DFT results

| crystal | symmetry | case | theory | remark | work function [eV] |
|---|---|---|---|---|---|
| (100) tetragonal Bi4Ni surface | No. 125 | film thickness 9.7 Å | optB86b-vdW | - | 3.88 |
| (0001) hexagonal AgAu3 surface | No. 194 | film thickness 4.8 Å | r²SCAN+rVV10 | doubtful | 5.28 |
| (10-10) trigonal NTaW surface | No. 157 | film thickness 13.5 Å | PBEsol | - | 4.28 |
| (10-10) rhombohedral Ag2AlY4Zn surface | No. 166 | film thickness 4.4 Å | r²SCAN+SOC | - | 3.21 |
| (010) monoclinic Al2Cu2Ni surface | No. 8 | film thickness 5.3 Å | HISS | - | 4.42 |
| MnFe3PtPd | - | (110) film, about 8 Å thick (on the ordered crystal's own axes) | PBEsol | doubtful | 5.00 |
| PtTa2S2Se4 | - | P substituting for Se (3-fold site) in a sheet, 12.5% P | AM05 | doubtful | 5.53 |
| (001) orthorhombic Ge2Sn surface | No. 63 | H-terminated 13.7 Å slab | PBEsol | - | 4.03 |
| (110) tetragonal AuMg2Sn surface | No. 123 | film thickness 13.8 Å | r²SCAN | - | 3.90 |
| orthorhombic Se4SnZr | No. 31 | 2D sheet, 3L | rVV10 | - | 5.97 |
| (11-20) trigonal Mo4Nb2W3 surface | No. 164 | film thickness 4.5 Å | HSEsol | - | 4.49 |
| (10-10) rhombohedral AgAu2RhSc4 surface | No. 166 | film thickness 5.4 Å | r²SCAN | - | 3.40 |
| Y2Rh2Zn | C2/c | (100) surface, 4.8 Å film | r²SCAN | - | 2.93 |
| AgIn5 | - | (010)-cut slab, ca. 13 Å thick, outermost indium exchanged for gallium | optB88-vdW | - | 4.46 |
| (110) tetragonal AgPdSr2 surface | No. 123 | film thickness 10.6 Å | HSE06 | - | 2.51 |
| (11-20) trigonal Al5NiPt3 surface | No. 156 | film thickness 4.1 Å | r²SCAN | - | 4.67 |
| (110) tetragonal AlGa4Ni5 surface | No. 123 | film thickness 8.2 Å | HSEsol | - | 4.93 |
| Ag3Cu | P-6m2 | (11-20) surface, 5.6 Å film | PBEsol | - | 4.32 |
| (110) tetragonal Ag2Ta3 surface | No. 139 | film thickness 4.7 Å | HSE06 | - | 4.33 |
| CaAu2GaAl | P4/nmm | (100) surface, 4.3 Å film | optPBE-vdW | - | 3.95 |
| (010) monoclinic AgBaF6 surface | No. 12 | film thickness 3.8 Å | LDA | doubtful | 7.48 |
| AmCl3 | P63/m | (10-10) surface, 12.7 Å film | PBEsol+SOC | doubtful | 6.25 |
| LaAlGe2 | Cmcm | (001) surface, 7.1 Å film | BEEF-vdW | - | 3.73 |
| (100) orthorhombic PtTa surface | No. 51 | film thickness 11.5 Å | r²SCAN | - | 4.91 |
| (100) tetragonal CaRhSi surface | No. 129 | film thickness 6.1 Å | HSE06 | - | 3.59 |
| (101) tetragonal Ge3Mo4V surface | No. 140 | film thickness 10.9 Å | vdW-DF3-opt1 | - | 4.56 |
| Ta4Nb | I4/m | (001) surface, 6.6 Å film | HSE06 | - | 3.80 |
| (10-10) trigonal CMo2NTa2 surface | No. 164 | film thickness 13.4 Å | r²SCAN | - | 3.85 |
| monoclinic S4SnV | No. 12 | 2D sheet, 1 ML | r²SCAN+D3(BJ) | doubtful | 6.31 |
| La3BiSe2 | P-3m1 | (10-10) surface, 15.2 Å film | r²SCAN+D3(BJ)-ATM | - | 2.93 |
| (110) tetragonal AgIn4Mg5 surface | No. 123 | film thickness 4.6 Å | HSE06 | doubtful | 3.87 |
| CuBiO3 | Pnma | (100) surface, 6.6 Å film | r²SCAN | - | 5.63 |